{"compound": "Mg2HgSe3", "space_group": "#9", "method": "DD-RSH-CAM with spin-orbit coupling", "calculated lowest direct band-to-band transition energy minus band gap in DD-RSH-CAM [eV]": 0.00}